compound, symmetry, method, reflectivity at 450 nm [%], reflectivity at 550 nm [%], reflectivity at 633 nm [%], reflectivity at 650 nm [%]
In2Zr2Mg, P4/mbm, r2SCAN meta-GGA, 48, 45, 52, 53